[LDA] cubic CaGaH5 (space group F-43m, cubic): cell volume per atom = 9 Å3/atom
[r2SCAN] In4AlSb5 (space group I-4): cell volume per atom = 34 Å3/atom
[PBEsol] trigonal SrAg2S2 (space group P-3m1, trigonal): cell volume per atom = 21 Å3/atom
[MS1] rhombohedral LaYSbTe (space group R3m, rhombohedral): cell volume per atom = 32 Å3/atom
[GAM] ScAu4Sn (space group F-43m): cell volume per atom = 21 Å3/atom
[PBEsol] rhombohedral Cd2AuZn3 (space group R-3m, rhombohedral): cell volume per atom = 17 Å3/atom
[PBEsol] cubic ZrNbMoIr (space group F-43m, cubic): cell volume per atom = 17 Å3/atom
[r2SCAN] orthorhombic SrMgPtSi2 (space group F222, orthorhombic): cell volume per atom = 19 Å3/atom
[LAK] VRe (space group Pm-3m): cell volume per atom = 14 Å3/atom
[vdW-DF-cx] NiAs-type BeTe: cell volume per atom = 19 Å3/atom
[PET-MAD-S 1.6 (machine-learned potential)] orthorhombic SrAu2PdGe (space group Imm2, orthorhombic) (remark: doubtful: it relaxed to a cell whose proportions differ from the given one's by over 8%): cell volume per atom = 21 Å3/atom
[HSE03] orthorhombic HfNbGe2 (space group Imm2, orthorhombic): cell volume per atom = 19 Å3/atom